## ordered Ba0.75Sr0.25Mg2 [P3m1]
HSEsol results
density of electronic states g(E) within roughly 0.4 eV on either side of the Fermi level: 0.670 states/eV per atom

## wolframite indium niobate, (010) surface, d_slab = 5.8 Å
DFT (PBEsol) results
E_vac − E_VBM: 7.2 eV

## MgZnGa [P-6m2], indium replacing zinc (In_{Zn}), substitution level 1/12
HSE06 hybrid DFT results
remark: doubtful: the cell's symmetry or starting geometry may have kept it from a lower structure
substitution energy E_sub: 0.3 eV

## ordered In0.5Ga0.5N [R3m]
MS2 results
calculated electronic gap between occupied and empty levels: 0.167 eV

## Ta6MnAl6 [R-3m], vanadium replacing tantalum (14-fold site), substitution level 1/24
DFT (PBEsol) results
remark: not the ground state
density of electronic states g(E) within roughly 0.4 eV on either side of the Fermi level: 0.679 states/eV per atom
spin polarization around the Fermi energy: -6.59 %
cell spin magnetic moment: 8.082 μ_B
largest on-site spin moment: 1.790 μ_B

## Bi2InSbSTe5 [Pm]
HSE12s results
calculated VBM–CBM gap: 0.6 eV

## Y3Au3Ag3In2Ga [Imm2]
SevenNet-l3i5 (machine-learned potential) results
formation energy: -0.5 eV per atom

## CaNbBi2O8 [Cmmm]
MACE-MPA-0 (machine-learned potential) results
mean atomic volume: 14 Å³/atom

## KH2MnPO5 [Pmn21], (100) surface, 8.5 Å film
HSE06 hybrid DFT results
remark: not the ground state
calculated VBM–CBM gap: 4.1 eV

## KCaSbI6 [P312], (11-20) surface, d_slab = 11.8 Å
HSE06 hybrid DFT results
calculated smallest valence-to-conduction band gap at the same k-point: 2.765 eV

## K2NaSbO4 [I-4], (100) surface, 15.3 Å film
DFT-LDA results
CBM depth below vacuum: 4.0 eV

## V2Pd [Fd-3m], neutral interstitial nitrogen (N_{i}), 24-site supercell, μ_Pd at the Pd-rich limit
DFT-LDA results
remark: doubtful: it includes the strain energy of another functional's geometry
ΔE_f: -1.2 eV